First-principles data

1. bare W(110), reaction Ru(EtCp)2 → C14H17Ru* + H* (by C-H scission; Ru(EtCp)2 = bis(ethylcyclopentadienyl)ruthenium) at a full inhibitor layer of butylphosphonic acid (bound by BuPO3H2 → PC4H10O3* + ½ H2; 5.4 per nm²), 1.48 nm² cell, gas at 10 Pa: transition-state theory on r²SCAN+rVV10 (remark: not checked against measurements; a structure isn't fully relaxed; from a constrained structure, not a true saddle; the final products' energy is unknown; the inhibitors move aside, over an unknown barrier; with estimated vibrations) log10 of the net rate per site in s⁻¹, ignoring competing reactions (150 °C) -64.9, log10 of the net rate per site in s⁻¹, ignoring competing reactions (250 °C) -52.8, log10 of the net rate per site in s⁻¹, ignoring competing reactions (350 °C) -44.6
2. the reaction HCl* + O* → OH* + Cl* on Si-terminated IrSi(011) (axes b < a < c): rev-vdW-DF2 (remark: not checked against measurements) reaction energy (each species adsorbed separately) -2.46 eV
3. beta-Si3N4, carbon-boron pair (C_Si–B_Si), charge 0, spin 1/2, about C1 symmetry, nucleus: N with 3 Si at 1.75 to 1.76 Å, 2.78 Å from the atom with the most spin: HSE06 net p spin on the atom (in its PAW sphere) 0.049 electrons
4. the aqueous cleavage of the Ge-H bond of Ge(GeH3)3-H (a cluster model of germanium) by F⁻, 3 further explicit waters, etchant at 1 mol/L, direct path with no adduct: ωB97M-V/C-PCM//B3LYP-D4 (remark: this method missed its lab check; the change with temperature is unreliable; ωB97M-V's barriers for Ge and SiGe are far above those from measured etch rates) log10 of the Eyring rate per bond in s⁻¹ (80 °C, 1 mol/L of etchant) -14.8
5. amorphous-phase Ga2O3, O atom (bonded to 3 Ga; 3.95 Å from the defect) at interstitial H (charge -1; as a hydroxyl; nearest metals Ga at 2.4 Å, Ga at 2.7 Å, Ga at 3.6 Å, Ga at 3.7 Å and Ga at 3.7 Å): HSE06 on r²SCAN geometries (remark: such values missed their lab check; a learned potential made the glass; metals trap two of the electrons, and in HSE06 such forms are almost never as stable as charge +1) quadrupole coupling C_Q of ¹⁷O 6.11 MHz
6. Al3Sc(111) / TaN(0001) (WC type, Ta-terminated) coincidence interface containing interstitial O, one solute atom per 0.87 nm², with TaN strained -1.6% and -1.6% to fit a 1:4 surface-cell match at 0° rotation: r²SCAN (remark: not checked against measurements; an idealized interface, with no sites tried inside the TaN) segregation energy from an interstitial site in bulk Al3Sc (negative if bound) (most stable site) -0.21 eV
7. amorphous In-Ga oxide (In:Ga = 2:1), O atom (bonded to 2 In and 2 Ga; 2.80 Å from the defect) at an O vacancy holding one H (charge +1; as H on metal; the missing O was bonded to 1 In and 2 Ga; nearest metals Ga at 2.1 Å, Ga at 2.5 Å, In at 3.1 Å, Ga at 3.2 Å and Ga at 3.6 Å): LAK on r²SCAN geometries (remark: such values missed their lab check; a learned potential made the glass) quadrupole coupling C_Q of ¹⁷O -1.47 MHz
8. Cl atom loss from gaseous CoHCl2 to form CoHCl: PBE0-D3(BJ)//ωB97X-D3(BJ) (remark: not checked against measurements) bond dissociation energy at 0 K 2.74 eV
9. amorphous mixed oxide of indium, gallium and zinc in the atomic proportions 4:2:3, O atom (bonded to 2 In and 1 Ga at 1.87 to 2.16 Å), sample 6, generated by quenching, no defect introduced: r²SCAN (remark: such values missed their lab check; a learned potential made the glass) quadrupole coupling C_Q of ¹⁷O 4.57 MHz, field-gradient asymmetry η 0.43
10. bare GaN(10-10), etch step CF4(g) → CF3 (on 1 Ga and 1 N) + F (on 1 Ga) (CF4 breaking its C-F bond), 0.99 nm² cell: r²SCAN+rVV10 (remark: not checked against measurements) activation barrier (from the adsorbed state) 1.69 eV, transition-state energy (relative to the separated reactants) 1.37 eV, reverse barrier 4.26 eV, overall barrier (largest rise from any state to a later one) 1.69 eV
11. second intermediate in the aqueous cleavage of the Ge-Ge bond of GeH(GeH3)(OH)-GeH3 (a cluster model of germanium) by OH⁻, 3 further explicit waters, etchant at 1 mol/L, associative path; at this point: with the bond broken and a new group on the center: B3LYP-D4/C-PCM Ge-Ge distance (bond to the leaving group) 4.226 Å
12. the gas-phase dissociation WCp(CO)(NO)⁺ → WCp(NO)⁺ + CO: ωB97M-V//ωB97X-D3(BJ) (remark: not checked against measurements; far from the other functionals; the double hybrid and the other functionals disagree; spin-contaminated) dissociation energy at 0 K 1.83 eV